crystal	symmetry	theory	reciprocal of the direction-averaged inverse hole effective mass [m0]
Zn4CdS3Se2	I-4m2	r2SCAN meta-GGA	0.389